DFT results

PBE gives Cr2O3 (chromium sesquioxide) in R-3c (at a pressure of 10 GPa) a dilatation ΔV/V of -4.307 %. PBE predicts that PbLa2TiO6 in R-3 (at a pressure of 4.5 GPa) has a dilatation ΔV/V of -4.399 %. PBE gives In2SbAs in P-4m2 (at 4 GPa) a dilatation ΔV/V of -7.614 %. PBEsol predicts that ordered LiTa0.5Nb0.5O3 in R3 (at a pressure of 4.5 GPa) has a dilatation ΔV/V of -3.317 %. r2SCAN predicts that InBa2NbO6 in P4/mmm (at a pressure of 1.5 GPa) has a dilatation ΔV/V of -0.974 %. LDA gives NaBr2F in P4/mmm (at a pressure of 0.5 GPa) a dilatation ΔV/V of -1.648 %. PBEsol predicts that ordered Cs0.5Rb0.5PbI3 in P4/mmm (at a pressure of 4.5 GPa) has a dilatation ΔV/V of -15.87 %. PBEsol predicts that Na2CuCl3 in P-3m1 (at a pressure of 3 GPa) has a dilatation ΔV/V of -6.463 %. PBEsol predicts that ordered In0.5Ga0.5N in P6_3mc (at a pressure of 4 GPa) has a dilatation ΔV/V of -2.502 %. PBEsol predicts that Zr4CAs4 in I4/mmm (at a pressure of 6 GPa) has a dilatation ΔV/V of -6.320 %. PBEsol predicts that CaHg2Sb2 in I4/mmm (at a pressure of 4 GPa) (remark: doubtful) has a dilatation ΔV/V of -9.062 %. rev-vdW-DF2 predicts that ordered Si1.5Ge0.5C in P3m1 (at a pressure of 6 GPa) has a dilatation ΔV/V of -5.946 %. PBEsol predicts that TaVS5 in I4mm (at a pressure of 1.5 GPa) has a dilatation ΔV/V of -2.656 %. PBEsol predicts that MnHgSSe in P3m1 (at 1 GPa) has a dilatation ΔV/V of -1.654 %. PBEsol predicts that ordered K0.5Li0.5Te in P6_3/mmc (at a pressure of 6 GPa) has a dilatation ΔV/V of -19.74 %. LDA gives K3Cl2I in P-6m2 (at a pressure of 6 GPa) a dilatation ΔV/V of -17.16 %. PBE+D3(BJ) gives TiSn3S2Se6 in P3m1 (at a pressure of 1.5 GPa) a dilatation ΔV/V of -4.022 %. PBEsol predicts that ordered FeSn0.5Si0.5 in P-6m2 (at a pressure of 3 GPa) has a dilatation ΔV/V of -1.771 %. r2SCAN predicts that In3Te2S in I4/mmm (at a pressure of 6 GPa) has a dilatation ΔV/V of -9.324 %. PBE gives GeBiGaSe4 in I-4m2 (at a pressure of 1 GPa) a dilatation ΔV/V of -1.968 %. PBE predicts that Sn2Si3Ge4C in P3m1 (at 4 GPa) has a dilatation ΔV/V of -5.441 %. PBE gives MgY4ScOs2 in R-3m (at 1.5 GPa) a dilatation ΔV/V of -1.710 %. PBEsol gives ScAg4 in I4/m (at 2 GPa) a dilatation ΔV/V of -1.691 %. PBE gives Hf2Nb in P-3m1 (at 1 GPa) a dilatation ΔV/V of -0.829 %.